{"compound": "BaAuGa2Si", "space_group": "Imm2", "method": "r2SCAN", "magnitude of the Au quadrupole coupling constant [MHz]": 179, "position of the highest-frequency peak in the gold NQR spectrum [MHz]": 102}
{"compound": "HfPd₃Au₂", "space_group": "Cmmm, No. 65", "method": "r2SCAN", "magnitude of the Au quadrupole coupling constant [MHz]": 144, "position of the highest-frequency peak in the gold NQR spectrum [MHz]": 71.8}
{"compound": "Mg8Pd2Au", "space_group": "C2/m", "method": "r2SCAN", "magnitude of the Au quadrupole coupling constant [MHz]": 104, "position of the highest-frequency peak in the gold NQR spectrum [MHz]": 55.6}
{"compound": "HfAuZn", "space_group": "P6̄m2, No. 187", "method": "r2SCAN", "magnitude of the Au quadrupole coupling constant [MHz]": 409, "position of the highest-frequency peak in the gold NQR spectrum [MHz]": 204}
{"compound": "CaIr2Al2", "space_group": "P4/mbm", "method": "r2SCAN", "magnitude of the Ir quadrupole coupling constant [MHz]": 533, "position of the highest-frequency peak in the iridium NQR spectrum [MHz]": 306}
{"compound": "Li₄TiIrO₆", "space_group": "C2, No. 5", "method": "r2SCAN", "magnitude of the Ir quadrupole coupling constant [MHz]": 482, "position of the highest-frequency peak in the iridium NQR spectrum [MHz]": 242}
{"compound": "Al₂IrO₆", "space_group": "P4₂/mnm, No. 136", "method": "r2SCAN", "magnitude of the Ir quadrupole coupling constant [MHz]": 795, "position of the highest-frequency peak in the iridium NQR spectrum [MHz]": 435}
{"compound": "La₂Mg₄NiIr", "space_group": "Amm2, No. 38", "method": "r2SCAN", "magnitude of the Ir quadrupole coupling constant [MHz]": 556, "position of the highest-frequency peak in the iridium NQR spectrum [MHz]": 319}